Calculated properties

Compound & Case & Method & Remark & Activation barrier from the adsorbed reactant [eV] \\
\hline
reaction IrCp(CO)2* → Ir(cyclo[CCHCHCHCH])(CO)2* + H* on Ir(211) & - & r2SCAN+rVV10//rev-vdW-DF2 & the same calculation in rev-vdW-DF2 missed its lab check; a pose with a barely broken bond is lower; it probably has a faster way to split & 0.69 \\
the reaction CH3N(CH3)CHC* → N(CH3)2* + CHC* on Al/Ni-terminated NiAl(110) & - & r2SCAN+rVV10//rev-vdW-DF2 & the same calculation in rev-vdW-DF2 missed its lab check & 1.23 \\
surface reaction CH3C(CH)NH2_ads → CH3C(C)NH2_ads + H_ads on single-crystal Co(0001) & - & RPBE//rev-vdW-DF2 & - & 0.54 \\
AlHI2* dissociation to AlHI* + I* on the RhAl(110) surface exposing both Al and Rh & - & rev-vdW-DF2 & this method missed its lab check; a bond is so stretched that an adsorbate may be little more than its pieces & 0.11 \\
the reaction Ti(C2H5)I3* → TiI3* + C2H5* on Al-terminated Al3Ti(110) & - & optB88-vdW//rev-vdW-DF2 & the same calculation in rev-vdW-DF2 missed its lab check; the saddle has no imaginary mode on a rigid slab & 0.37 \\
elementary step *SiH2Cl2 → *SiH2Cl + *Cl on Si-terminated C54-TiSi2(111) in the presence of 3.7 preadsorbed N(CH3)2 per nm² & 1.36 nm² of surface per periodic cell & RPBE//rev-vdW-DF2 & an adsorbed state may be short-lived; it may split as it lands; the layer rearranges into a higher form than its reference, and a lower one may exist; the reactant is unbound in this method, so this means little & 1.81 \\
reaction Ni(iPr-dad)* → Ni* + iPr-dad* on Ni-terminated δ-Ni2Si(100) (axes b < a < c) & iPr-dad: 1,4-diisopropyl-1,4-diazabutadiene & r2SCAN+rVV10//rev-vdW-DF2 & the same calculation in rev-vdW-DF2 missed its lab check; an earlier saddle may be higher & 0.66 \\
the reaction cyclo[CCHCHCHCH]* → CHCHCHCCH* on Si-terminated IrSi(011) (axes b < a < c) & - & RPBE//rev-vdW-DF2 & the barrier may be too low, as DFT didn't follow the whole path & 1.04 \\
the reaction TiH(CH3)Cl2* → Ti(CH3)Cl2* + H* on Al-terminated γ-TiAl(110) & - & rev-vdW-DF2 & this method missed its lab check & 0.49 \\
the reaction Nb(CH3)3* → Nb(CH3)2* + CH3* on Si-terminated NbSi2(10-12) & - & RPBE//rev-vdW-DF2 & the surface itself rearranges; an earlier saddle may be higher; only an estimate, as no saddle converged & 0.16 \\
the reaction Rh(cyclo[CH2CH2CHCHCH2CHCHCH])(Cp)* → Rh(Cp)* + cyclo[CH2CH2CHCHCH2CHCHCH]* on Rh(111) & - & optB88-vdW//rev-vdW-DF2 & the same calculation in rev-vdW-DF2 missed its lab check; a bond is so stretched that an adsorbate may be little more than its pieces; close to its periodic image, so may depend on the cell's size; DFT didn't follow the whole path; the saddle is mainly another motion than the bond's breaking & 0.93 \\
the reaction Ru(dmbd)(CO)2* → Ru(dmbd)(CO)* + CO* on Ru(10-11) & dmbd: 2,3-dimethylbutadiene & r2SCAN+rVV10//rev-vdW-DF2 & the same calculation in rev-vdW-DF2 missed its lab check & 0.33 \\